We ran HSE06 (partly with r2SCAN force constants) + T-matrix and Boltzmann transport on Ce on Zn's site in wurtzite ZnO (P63mc) (charge +2, no free-carrier scattering, 1e20 defects/cm³) (remark: the same calculation in r2SCAN missed its lab check on dopants that give free carriers) and found that its ⟨τph-def⁻¹⟩ at 1.5 THz (mass difference only) is 1.8 ns⁻¹, its ⟨τph-def⁻¹⟩ at 2 THz (mass difference only) is 10 ns⁻¹, its ⟨τph-def⁻¹⟩ at 3 THz (mass difference only) is 36 ns⁻¹ and its ⟨τph-def⁻¹⟩ at 4 THz (mass difference only) is 24 ns⁻¹. We ran r2SCAN + T-matrix and Boltzmann transport on Mn on Si's site in 3C-SiC (F-43m) (neutral, 3 unpaired electrons, 1e20 defects/cm³) (remark: this method missed its lab check; leaves out scattering by the defect's spin or reorientation; rough, as its electronic state depends on the k-points; rough, as an atom is too loosely held to be harmonic; sensitive to a small gap between the defect's levels) and found that its ⟨τph-def⁻¹⟩ at 2 THz (mass difference only) is 0.065 ns⁻¹, its ⟨τph-def⁻¹⟩ at 3 THz (mass difference only) is 0.39 ns⁻¹, its ⟨τph-def⁻¹⟩ at 4 THz (mass difference only) is 1.6 ns⁻¹, its ⟨τph-def⁻¹⟩ at 6 THz (mass difference only) is 19 ns⁻¹, its ⟨τph-def⁻¹⟩ at 8 THz (mass difference only) is 95 ns⁻¹ and its ⟨τph-def⁻¹⟩ at 12 THz (mass difference only) is 40 ns⁻¹. When a tungsten dopant on a gallium site (W_{Ga}) in monoclinic Ga2O3 (octahedral Ga site, charge +2, 1 unpaired electron, no free-carrier scattering, 1e20 defects/cm³) is calculated with HSE06 (partly with r2SCAN force constants) + T-matrix and Boltzmann transport (remark: the same calculation in r2SCAN missed its lab check on dopants that give free carriers; leaves out scattering by the defect's spin or reorientation), the ⟨τph-def⁻¹⟩ at 1.5 THz (mass difference only) is 1.7 ns⁻¹, the ⟨τph-def⁻¹⟩ at 2 THz (mass difference only) is 9.9 ns⁻¹, the ⟨τph-def⁻¹⟩ at 3 THz (mass difference only) is 89 ns⁻¹, the ⟨τph-def⁻¹⟩ at 4 THz (mass difference only) is 55 ns⁻¹ and the ⟨τph-def⁻¹⟩ at 6 THz (mass difference only) is 27 ns⁻¹. When N on O's site in ZnInGaO4 (R3m) (ordered model, (3 Ga + 1 Zn)-coordinated O site, charge -1, no free-carrier scattering, 1e20 defects/cm³) is calculated with r2SCAN + T-matrix and Boltzmann transport (remark: this method missed its lab check on dopants that give free carriers; the real, disordered material conducts heat much less well), the ⟨τph-def⁻¹⟩ at 1.5 THz (mass difference only) is 0.00040 ns⁻¹. When a gold dopant on a germanium site (Au_{Ge}) in zinc-blende GeSi (ordered model, charge +1, no free-carrier scattering, 1e20 defects/cm³) is calculated with r2SCAN + T-matrix and Boltzmann transport (remark: this method missed its lab check on dopants that give free carriers; rough, as its electronic state depends on the k-points; the real, disordered material conducts heat much less well), the ⟨τph-def⁻¹⟩ at 0.5 THz (mass difference only) is 0.030 ns⁻¹, the ⟨τph-def⁻¹⟩ at 1 THz (mass difference only) is 0.65 ns⁻¹, the ⟨τph-def⁻¹⟩ at 1.5 THz (mass difference only) is 6.2 ns⁻¹, the ⟨τph-def⁻¹⟩ at 2 THz (mass difference only) is 83 ns⁻¹, the ⟨τph-def⁻¹⟩ at 3 THz (mass difference only) is 56 ns⁻¹ and the ⟨τph-def⁻¹⟩ at 4 THz (mass difference only) is 38 ns⁻¹.